## amorphous multicomponent oxide with In, Ga and Zn cations in a mole ratio of 2:2:1, O atom (bonded to 1 In and 2 Ga at 1.84 to 2.12 Å) (the lower in coupling of 2 such), pristine structure from quench run 4
r2SCAN meta-GGA results
remark: such values missed their lab check; a learned potential made the glass
quadrupole coupling C_Q of ¹⁷O: 5.58 MHz
field-gradient asymmetry η: 0.28

## Al(NMe2)3 adsorbed on amorphous HfO2 with 6.7 OH per nm², coverage 0.84 per nm², intact
r2SCAN+rVV10 results
remark: one small patch, and a learned potential made the glass; at best metastable, as a reacted form is lower in r2SCAN+rVV10
deformation energy of the surface: 1.36 eV
deformation energy of the adsorbate: 1.58 eV
interaction energy of the deformed adsorbate and surface: -5.47 eV
nonlocal dispersion term of the adsorption energy: -0.79 eV

## amorphous multicomponent oxide with In, Ga and Zn cations in a mole ratio of 3:1:2, Zn atom (bonded to 4 O; 3.24 Å from the defect) at interstitial H (charge +1; as a hydroxyl; nearest metals Zn at 2.3 Å, Zn at 2.5 Å, Zn at 2.5 Å, In at 2.6 Å and In at 2.7 Å)
r2SCAN meta-GGA results
remark: not checked against measurements; a learned potential made the glass; without the cell's charged background, about 0.2 eV higher per unit of positive charge; with the core hole its sign may differ
initial-state Zn 1s binding-energy shift (relative to its element's mean in the defect-free film): -0.25 eV
initial-state Zn 1s binding-energy shift (relative to the same atom without the defect): -0.10 eV

## ZrO₂ in the monoclinic P21/c structure, cation sublattice 12.5% occupied by Nb and 3.12% vacant to compensate the dopant charge, zero stress, one Zr₂₇Nb₄O₆₄ special quasirandom structure (SQS)
r2SCAN+rVV10 results
remark: not checked against measurements
energy relative to the polar Pca21 phase: -43.3 meV per formula unit

## amorphous multicomponent oxide with In, Ga and Zn cations in a mole ratio of 2:1:1, In atom (neighbours O at 2.03, 2.11, 2.13 and 2.38 Å; nearest metal In at 3.14 Å; 1.42 Å from the defect) with the most spin in its sphere at an O vacancy (charge +1; the missing O was bonded to 3 In and 1 Zn; nearest metals In at 1.4 Å, In at 2.5 Å, In at 2.6 Å, Zn at 2.6 Å and Zn at 3.6 Å)
LAK on r2SCAN geometries results
remark: a learned potential made the glass; it may ionize in a larger cell; this form is never the stable one in HSE06
net s spin on the atom (in its PAW sphere): 0.131 electrons
net p spin on the atom (in its PAW sphere): 0.056 electrons
net d spin on the atom (in its PAW sphere): -0.003 electrons

## clean (111) surface of copper, Cl atom (bonded to Zn, and to Cu of the surface; one of 2 alike) of intact adsorbed ZnCl2, θ = 1.14 nm⁻²
r2SCAN+rVV10 results
remark: at best metastable, as a reacted form is lower
bond length Cl-Zn: 2.30 Å
bond length Cl-Cu (to the surface): 2.42 Å
height above the adsorbate-free surface's top heavy atom: 2.5 Å

## amorphous In-Ga-Zn oxide (In:Ga:Zn = 2:1:2), O atom (bonded to 2 In and 1 Zn; 3.35 Å from the defect) at interstitial H (charge -1; as H on metal; nearest metals Zn at 1.7 Å, Zn at 1.7 Å, In at 2.7 Å, In at 3.2 Å and Zn at 3.4 Å)
HSE06 on r2SCAN geometries results
remark: such values missed their lab check; a learned potential made the glass; usually not the lowest form at this charge
quadrupole coupling C_Q of ¹⁷O: 4.66 MHz

## MoSi₂ [I4/mmm], unsupported 0.59-nm-thick nanosheet with (101) faces, made, 6-atomic-layer slab, Si-terminated on both sides, unrelaxed spacing of 0.99 Å to the subsurface Mo layer, ordered Cl adlayer (7.4 atoms/nm²) on the top surface, T = 300 K, transport along [010], projected onto atomic spheres
r2SCAN meta-GGA results
remark: the adsorbed atoms are so close that they probably repel and overlap
share of the ballistic conductance (layer 6 from the top, Si): 10.7 %

## heavily doped InGaZnO₄ (R3m) in which 1.4×10²¹ silicon atoms per cm³ replace 11.1% of the indium atoms, crystal with separate Ga and Zn layers, neutral dopants in a periodic supercell, undoped r2SCAN lattice parameters, without SOC
LAK on r2SCAN geometries results
remark: the same calculation in HSE06 missed its lab check
calculated change in the band gap (undoped host with as many electrons in jellium): 0.017 eV
rise of the absorption edge (undoped host with as many electrons in jellium): 1.343 eV
optical effective mass (undoped host with as many electrons in jellium): 0.465 m_e
unscreened plasma energy (undoped host with as many electrons in jellium): 2.01 eV

## clean AlN(112̄0) surface, neutral Ga atom on Al's site, in-plane supercell area of 1.07 nm²
r2SCAN+rVV10 results
remark: its k-points omit Γ, so the gap may be too wide
calculated gap of the thin slab with its surface states (with Ga in the fifth atomic layer): 4.06 eV

## gas-phase reaction MoO2(Me-amd)2 + NH3 → MoO2(NH2)(Me-amd) + HMe-amd, Me-amd: N,N'-dimethylacetamidinato
transition-state theory on ωB97M-V//PBE0-D3(BJ) results
remark: not checked against measurements; the saddle lies below the separated products; the barrier from the reactants' complex may be much higher
log10 of the rate per molecule in s⁻¹ under 100 Pa of the co-reactant (200 °C): -2.0
log10 of the rate per molecule in s⁻¹ under 100 Pa of the co-reactant (300 °C): -1.5
log10 of the rate per molecule in s⁻¹ under 100 Pa of the co-reactant (400 °C): -1.0

## two-atom system of uncharged Kr and Cs in free space, lowest state identified, spin-unrestricted SCF
scalar-relativistic Hartree-Fock results
remark: unlike r2SCAN's
net number of unpaired spins (0.5 Å apart): 5
net number of unpaired spins (1 Å apart): 3
net number of unpaired spins (1.4 Å apart): 3

## amorphous-phase InGaZnO₄, O atom (bonded to 1 Ga and 3 Zn; to 1 Ga and 2 Zn without the defect; 1.67 Å from the defect) at an O vacancy (charge +2; the missing O was bonded to 1 In and 3 Zn; nearest metals Zn at 2.0 Å, Zn at 2.1 Å, In at 2.3 Å, Zn at 2.6 Å and In at 3.2 Å)
r2SCAN meta-GGA results
remark: not checked against measurements; a learned potential made the glass; without the cell's charged background, about 0.2 eV higher per unit of positive charge; with the core hole its sign may differ
initial-state O 1s binding-energy shift (relative to its element's mean in the defect-free film): 0.26 eV
initial-state O 1s binding-energy shift (relative to the same atom without the defect): 0.83 eV

## MgAl₂O₄ spinel [Fd3̄m], H_{O} center
HSE06 hybrid DFT results
remark: this charge state isn't settled
distance from the H atom to its nearest neighbour, Mg (charge +1): 1.93 Å
displacement of the H atom from the lattice site (charge +1): 0.07 Å
distance from the H atom to its nearest neighbour, Al (charge -1): 1.75 Å
displacement of the H atom from the lattice site (charge -1): 1.35 Å

## the reaction Si2H6* → SiH3SiH2* + H* on Si-terminated CoSi2(111) precovered with 5.4 SiCl per nm², 1.12 nm² cell
rev-vdW-DF2 results
remark: not checked against measurements
reaction energy (each species adsorbed separately): -0.65 eV

## decomposition of surface-bound C₂H₂ to surface-bound CHC and hydrogen adatom on Ru(101̄1)
optB88-vdW//rev-vdW-DF2 results
remark: not checked against measurements
reaction energy (each species adsorbed separately): -0.20 eV

## hydrogenated amorphous silicon carbonitride (a-SiCN:H, 39 at.% H, Si₃₆N₂₂C₂₈H₅₄ cell), reaction Si-CH3 + H2O → Si-OH + CH4 of one molecule with one Si-CH3 bond, one site picked for a low-lying TS, d(Si–C) = 1.86 Å, attacked Si bound to 3 N + 1 C, leaving C to 3 H + 1 Si, ∠Si–C–X = 109°, 112°, 113°
r2SCAN on r2SCAN+rVV10 geometries results
remark: not checked against measurements; the glass is a bond-switching model
energy of the molecule beside the bond before it reacts (relative to the free gas and the empty glass): -0.23 eV

## RP Sr₂ZrO₄, (001)-oriented film under 0% biaxial strain, space group P42/ncm, axes of the ideal Ruddlesden-Popper cell with a ≤ b
r2SCAN+rVV10 results
remark: this method missed its lab check; r2SCAN+rVV10 missed a lab check of how strain shifts anatase's soft mode
soft-mode frequency along a: 144 cm-1
soft-mode frequency along b: 144 cm-1
soft-mode frequency along c: 177 cm-1
soft-mode share of the ionic permittivity along a: 0.23
soft-mode share of the ionic permittivity along b: 0.23
soft-mode share of the ionic permittivity along c: 0.29

## acetylacetone (enol) adsorbed on bare α-Al2O3(0001), coverage 0.73 per nm², reacted: split into C5H7O2 (on Al) and H (on O), 1 O-H bond opened
rev-vdW-DF2//r2SCAN+rVV10 results
remark: other products may be lower
reactive adsorption energy from the gas (negative if exothermic): -2.83 eV

## Ge(100)-(2×1), with one OH and one H on each dimer, and every OH on the same side of the row, reaction O-H* + WF6 → O-WF5* + HF (first ligand exchange), 1.28 nm² cell
transition-state theory on r2SCAN+rVV10 results
remark: this method missed its lab check on barriers
log10 of the rate of crossing the barrier in s⁻¹ (from the gas at 1 Torr, per free site, 100 °C): 2.4
log10 of the rate of crossing the barrier in s⁻¹ (from the gas at 1 Torr, per free site, 200 °C): 2.0
log10 of the rate of crossing the barrier in s⁻¹ (from the gas at 1 Torr, per free site, 300 °C): 1.8
log10 of the rate of crossing the barrier in s⁻¹ (from the gas at 1 Torr, per free site, 400 °C): 1.7
log10 of the rate constant of crossing the barrier in s⁻¹ (from the adsorbed state, 100 °C): 3.7
log10 of the rate constant of crossing the barrier in s⁻¹ (from the adsorbed state, 200 °C): 5.7

## single Na atom on unsupported graphene with a six-carbon hole (one ring) functionalized with F, one per rim atom on all 6 rim atoms
HSE06+rVV10 on r2SCAN+rVV10 geometries results
remark: not checked against measurements; leaving the opening costs more
barrier to pass through the sheet from where it lands: 0.23 eV

## amorphous multicomponent oxide with In, Ga and Zn cations in a mole ratio of 10:1:1, O atom (neighbours In at 2.11 Å (which has 3 O), In at 2.19 Å (6 O), In at 2.21 Å (6 O), In at 2.33 Å (6 O); 3.4 Å from the defect) at an O vacancy (charge +1; the missing O was bonded to 3 In and 1 Zn; nearest metals In at 2.2 Å, In at 2.2 Å, Zn at 2.7 Å, In at 2.8 Å and Zn at 3.7 Å)
HSE06 on r2SCAN geometries results
remark: a learned potential made the glass; this form is never the stable one in HSE06
net s spin on the atom (in its PAW sphere): 0.005 electrons
net p spin on the atom (in its PAW sphere): 0.051 electrons

## Si(001)-(2×1)-H surface in which the nearest equivalent top-layer site not bonded to the reaction site holds one As atom, reaction H* + H* → H2(g) (recombinative desorption) at the two atoms of one dimer (Si-H and Si-H), no As–H bond, A = 2.36 nm²
transition-state theory on r2SCAN+rVV10 results
remark: this method missed its lab check on barriers
log10 of the rate constant of crossing the barrier in s⁻¹ (400 °C): -6.2
log10 of the rate constant of crossing the barrier in s⁻¹ (600 °C): -1.7
log10 of the rate constant of crossing the barrier in s⁻¹ (800 °C): 1.2
log10 of the rate constant of crossing the barrier in s⁻¹ (1000 °C): 3.1

## AlN (wurtzite), Y content 25% of all cation sites, Y in alternate (0001) layers only, Al₃₆Y₁₂N₄₈ periodic cell, no epitaxial constraint, relaxed lattice
DFT (PBEsol) results
remark: the same calculation in r2SCAN+rVV10 missed its lab check
electromechanical coupling kt²: 8.7 %